DFT results

Q: What does PET-OMAD-S (machine-learned potential) give for a neutral Va(Ti) center (site 2 of 3) in ZrTi₅C₆ [P-3m1] (48-atom host supercell, chemical potentials taken from the elemental phases) (remark: doubtful: the cell's symmetry or starting geometry may have kept it from a lower structure)?
A: The formation energy is 9.19 eV.

Q: What does hybrid DFT (HSE06) give for a neutral Va(N) center (site 1 of 5) in Ti₂W₄CN₅ [P3m1] (48-atom host supercell, chemical potentials taken from the elemental phases) (remark: doubtful: it includes the strain energy of another functional's geometry)?
A: The formation energy is -0.34 eV.

Q: What does PET-OMat-S (machine-learned potential) give for a neutral Al vacancy in Mo5CuAl2 [P-4m2] (32-atom cell, from the pure elements)?
A: The formation energy is 3.31 eV.

Q: What does DFT-PBEsol give for a neutral Va(Sb) center (site 1 of 2) in Ga₄AsSb₃ [P-4m2] (32-atom host supercell, chemical potentials taken from the elemental phases)?
A: The formation energy is 2.68 eV.

Task: estimate the mBEEF result for a neutral Ge-on-Ga antisite in Ca5GaGe2 [I4/mcm] (32-atom cell, from the pure elements) (remark: doubtful: it includes the strain energy of another functional's geometry).
Answer: formation energy -0.83 eV

Q: What does DFT-PBEsol give for a neutral S(W) center in K₃WS₄ [I-43m] (32-atom host supercell, chemical potentials taken from the elemental phases)?
A: The formation energy is 2.37 eV.

Task: estimate the BEEF-vdW result for a neutral Va(Si) center (site 3 of 7) in Si (silicon) [P222₁] (72-atom host supercell, chemical potentials taken from the elemental phases) (remark: doubtful: it includes the strain energy of another functional's geometry).
Answer: formation energy 3.57 eV

Q: What does SG4 give for a neutral Va(In) center (site 6 of 6) in In₆P₃As₂Sb [P1] (36-atom host supercell, chemical potentials taken from the elemental phases) (remark: doubtful: it includes the strain energy of another functional's geometry)?
A: The formation energy is 2.46 eV.

Task: estimate the DFT (r2SCAN) result for a neutral Va(Ga) center in Sc₂PdGa₃ [P6₃/mmc] (36-atom host supercell, chemical potentials taken from the elemental phases).
Answer: formation energy 1.61 eV

Task: estimate the r2SCAN+SOC result for a neutral Va(Ir) center in Mg₃Y₄Ir [P4/mmm] (32-atom host supercell, chemical potentials taken from the elemental phases) (remark: doubtful: it includes the strain energy of another functional's geometry).
Answer: formation energy 1.99 eV

Task: estimate the DFT-PBEsol result for a neutral Va(O) center in double perovskite Ba₂LuBiO₆ (30-atom host supercell, chemical potentials taken from the elemental phases).
Answer: formation energy 2.40 eV

Task: estimate the GAM result for a neutral Ga-on-Cr antisite (site 1 of 2) in Cr4AuGaC2 [P-6m2] (32-atom cell, from the pure elements) (remark: doubtful: it includes the strain energy of another functional's geometry).
Answer: formation energy 1.39 eV

Task: estimate the SevenNet-l3i5 (machine-learned potential) result for a neutral Ge vacancy in Pd7Ge [Fm-3m] (32-atom cell, Pd-rich).
Answer: formation energy 0.74 eV

Task: estimate the DFT-PBEsol result for a neutral Va(Ga) center in Sc₆InGa [P4/mmm] (32-atom host supercell, chemical potentials taken from the elemental phases).
Answer: formation energy 3.77 eV

Task: estimate the PET-OMAD-S (machine-learned potential) result for a neutral Va(Si) center (site 4 of 5) in Sn₃Si₅ [P3m1] (32-site supercell, μ_Sn at the Sn-rich limit).
Answer: formation energy -0.31 eV

Q: What does DFT (r2SCAN) give for a neutral Va(Ga) center (site 2 of 3) in Ga₆PAs₅ [C2] (36-atom host supercell, chemical potentials taken from the elemental phases)?
A: The formation energy is 3.86 eV.

Task: estimate the hybrid DFT (HSE06) result for a neutral Va(Ca) center in Ca₂AgIn₅ [I4/mmm] (32-atom host supercell, chemical potentials taken from the elemental phases) (remark: doubtful: it includes the strain energy of another functional's geometry).
Answer: formation energy 1.72 eV

Task: estimate the DFT-PBEsol result for a neutral Cu interstitial in La3Si2N3O4 [I-4m2] (60-atom cell, from the pure elements).
Answer: formation energy 5.14 eV

Task: estimate the r2SCAN+SOC result for a neutral Va(Sn) center in CsSnSb [C2/m] (36-atom host supercell, chemical potentials taken from the elemental phases) (remark: doubtful: it includes the strain energy of another functional's geometry).
Answer: formation energy 0.74 eV

Task: estimate the hybrid DFT (HSE06) result for a neutral Ta(Fe) center in Mg₂FeTaO₆ [R3] (40-atom host supercell, chemical potentials taken from the elemental phases) (remark: not the ground state; doubtful: it includes the strain energy of another functional's geometry).
Answer: formation energy -2.46 eV

Q: What does DFT (r2SCAN) give for a neutral Va(Se) center (6-fold site) in Ca₆YSe₈ [Fm-3m] (30-atom host supercell, chemical potentials taken from the elemental phases)?
A: The formation energy is 1.75 eV.

Q: What does DFT (LDA) give for a neutral Va(O) center in La₂Sc₂In₂O [I4/mmm] (35-atom host supercell, chemical potentials taken from the elemental phases) (remark: doubtful: it includes the strain energy of another functional's geometry)?
A: The formation energy is 6.79 eV.

Q: What does DFT (LDA) give for a neutral Va(S) center in spinel nickel cobalt sulfide (28-atom host supercell, chemical potentials taken from the elemental phases) (remark: doubtful: it includes the strain energy of another functional's geometry)?
A: The formation energy is 3.44 eV.

Task: estimate the DFT (r2SCAN) result for a neutral Cr-on-Ti antisite in HfTiCr4 [F-43m] (24-atom cell, from the pure elements).
Answer: formation energy 1.56 eV